First-principles data

[r²SCAN] SnGe2SeTe2 (Cm): computed widest gap near the Fermi level = 0.475 eV, computed gap between filled and empty levels = 0.475 eV
[r²SCAN] rhombohedral In2Sc2YN5 (R3m), neutral Y-on-In antisite defect (Y_In) (site 1 of 2), 30-atom cell: computed widest gap near the Fermi level = 1.585 eV, computed gap between filled and empty levels = 1.585 eV
[PBEsol] SiGe3O8 (C2): computed widest gap near the Fermi level = 3.740 eV, computed gap between filled and empty levels = 3.740 eV
[PBEsol] trigonal HfSiC2 (P3m1): computed widest gap near the Fermi level = 0.814 eV, computed gap between filled and empty levels = 0.814 eV
[r2SCAN+rVV10] monoclinic GeSi2N4 (Cc), substitutional Bi impurity at the Ge site (Bi_Ge), 1 in 4: computed widest gap near the Fermi level = 1.489 eV, computed gap between filled and empty levels = 0.315 eV
[PBE] rhombohedral Al2GaScS6 (R3), substitutional Zn impurity at the Al site (Zn_Al) (site 2 of 2), 1 in 6: computed widest gap near the Fermi level = 1.544 eV, computed gap between filled and empty levels = 0.000 eV
[PBEsol] La2I3Br3 (P3), neutral O interstitial, 24-atom cell: computed widest gap near the Fermi level = 1.839 eV, computed gap between filled and empty levels = 1.839 eV
[PBE] MgCd5S3Se3 (P3m1): computed widest gap near the Fermi level = 0.805 eV, computed gap between filled and empty levels = 0.805 eV